When Co4Ga3Ru [P4/mmm, No. 123] is calculated with r2SCAN (remark: doubtful), the net magnetic moment μ is 0.42 μB per atom. We ran HSE06 on CuF8Mn2Sr [Cmmm, No. 65] (on the lattice of SrCuFe2F8) (remark: doubtful) and found that its net magnetic moment μ is 0.75 μB per atom. When BiCa2O6Os [R-3, No. 148] (-3% biaxial strain in the (0001) plane) is calculated with HSE06, the net magnetic moment μ is 0.30 μB per atom. We ran MS-B86bl on MgAgAs-type ErPdSb and found that its net magnetic moment μ is 0.96 μB per atom. When Cr3Ge [Fm-3m, No. 225] (+0.5% biaxial strain in the (111) plane) is calculated with r2SCAN, the net magnetic moment μ is 0.50 μB per atom. When Ce2FeMgO6 [C2/m, No. 12] (at 6 GPa) is calculated with PBEsol (remark: doubtful), the net magnetic moment μ is 0.00 μB per atom. When C12H36Cl12O6S6Tc3 [P-1, No. 2] (at 3 GPa) is calculated with r2SCAN, the net magnetic moment μ is 0.12 μB per atom. When AlFeMn2 [Fm-3m, No. 225] is calculated with r²SCAN+SOC (remark: not the ground state), the net magnetic moment μ is 1.93 μB per atom. When Ag2Co2Ir3 [Cm, No. 8] (+1.6% biaxial strain in the (001) plane, other dimensions held) is calculated with HSE06 (remark: doubtful: the cell isn't fully relaxed), the net magnetic moment μ is 0.82 μB per atom. When C4H12Br4FeAs [F-43m, No. 216] (at 1 GPa) is calculated with r²SCAN+D3(BJ), the net magnetic moment μ is 0.23 μB per atom. When FeNiPt6 [I4/mmm, No. 139] is calculated with v2-sregTM, the net magnetic moment μ is 0.78 μB per atom. When AuCuMn2N [P4/mmm, No. 123] is calculated with PBEsol, the net magnetic moment μ is 0.00 μB per atom. We ran PBEsol on Co5Ni3PdPt [Amm2, No. 38] and found that its net magnetic moment μ is 1.14 μB per atom. When H8Ni3O12P2 [P21/c, No. 14] is calculated with r²SCAN+rVV10, the net magnetic moment μ is 0.24 μB per atom. We ran mBEEF on Ag12FeIn3 [P4/mmm, No. 123] and found that its net magnetic moment μ is 0.19 μB per atom. We ran PBEsol+SOC on Al2Co3Mn [P-3m1, No. 164] and found that its net magnetic moment μ is 0.68 μB per atom. When Cl3FeRb [Pm-3m, No. 221] (-1.5% uniaxial strain along [001]) is calculated with PBEsol+SOC, the net magnetic moment μ is 0.00 μB per atom. We ran PBEsol on CdCr2O6V [R3, No. 146] (+3% uniaxial strain along [11-20], other dimensions held) and found that its net magnetic moment μ is 0.70 μB per atom. We ran HISS on Fe3Ru4Si [I4/mmm, No. 139] and found that its net magnetic moment μ is 0.00 μB per atom. We ran LDA+SOC on FeIr3 [I4/mmm, No. 139] and found that its net magnetic moment μ is 0.55 μB per atom. We ran r2SCAN on CoIn3Pt2 [P-3m1, No. 164] and found that its net magnetic moment μ is 0.29 μB per atom. When MnSe (manganese(II) selenide) [P63/mmc, No. 194] (spins 90° spiral) is calculated with r2SCAN (remark: doubtful: it relaxed to a cell whose proportions differ from the given one's by over 8%), the net magnetic moment μ is 0.00 μB per atom. We ran HSE06 on Cr2HfN5Ti2 [R3m, No. 160] and found that its net magnetic moment μ is 0.53 μB per atom. When Al2C3Fe5 [R-3m, No. 166] is calculated with r2SCAN, the net magnetic moment μ is 0.69 μB per atom. We ran rVV10+SOC on AtNdO [P4/nmm, No. 129] and found that its net magnetic moment μ is 0.99 μB per atom. When CoPd2 [Cmcm, No. 63] (spins up-down-up-down) is calculated with WC, the net magnetic moment μ is 0.00 μB per atom. We ran HSE06 on CrN6Nb3Ti2 [P3m1, No. 156] and found that its net magnetic moment μ is 0.16 μB per atom. We ran r²SCAN+rVV10 on Al8Fe4La [I4/mmm, No. 139] (-2.25% biaxial strain in the (001) plane, other dimensions held) and found that its net magnetic moment μ is 0.53 μB per atom. When BiCl6V [R-3, No. 148] (+1% uniaxial strain along [0001]) is calculated with HSE06, the net magnetic moment μ is 0.25 μB per atom. When Ni3O7P [R3m, No. 160] is calculated with PBE+U, the net magnetic moment μ is 0.00 μB per atom. We ran PBEsol+SOC on CCr4SZn2 [P-3m1, No. 164] (remark: not the ground state) and found that its net magnetic moment μ is 0.29 μB per atom. We ran LDA on Mn3Fe2Pt [P3m1] (remark: not the ground state) and found that its net magnetic moment μ is 2.47 μB per atom.